Calculated properties

We ran DD-PBE0 on HSE06 geometries on a nearest-neighbor V_Ga–Sn_Ga pair in InGaZnO4 (space group P2/m, monoclinic) (row-ordered Ga/Zn, q = -1, S = 1/2, approximately C1 symmetry) (remark: this charge is never the stable one) and found that its net spin on all the Ga atoms is -0.01 electrons, its net spin on all the In atoms is 0.00 electrons, its net spin on all the O atoms is 0.99 electrons, its net spin on all the Sn atoms is 0.00 electrons and its net spin on all the Zn atoms is 0.02 electrons.
When a nearest-neighbor V_Ga–Ge_Ga pair in monoclinic Ga2O3 (charge 0, spin 1, on the Ga site with 4 O at a mean 1.84 Å and the Ga site with 4 O at a mean 1.84 Å, about C2h symmetry) is calculated with hybrid DFT (HSE06), the net spin on all the Ga atoms is -0.03 electrons, the net spin on all the Ge atoms is 0.00 electrons and the net spin on all the O atoms is 2.03 electrons.
We ran PBEsol on HSE06 geometries on W_i in GaN (charge state +3, total spin 1/2, point group approx. Cs) and found that its net spin on all the Ga atoms is 0.07 electrons, its net spin on all the N atoms is 0.19 electrons and its net spin on all the W atoms is 0.74 electrons.
When Ga_Si in low quartz (SiO2) (charge state +1, total spin 1, approximate point group C1) is calculated with DD-PBE0 on HSE06 geometries (remark: HSE06, which gave the structure, may spread the hole too far), the net spin on all the Ga atoms is -0.01 electrons, the net spin on all the O atoms is 2.04 electrons and the net spin on all the Si atoms is -0.03 electrons.
We ran PBEsol on HSE06 geometries on a nearest-neighbor V_P–V_Ga pair in GaP (charge state +1, total spin 1/2, point group approx. Cs) and found that its net spin on all the Ga atoms is 0.12 electrons and its net spin on all the P atoms is 0.88 electrons.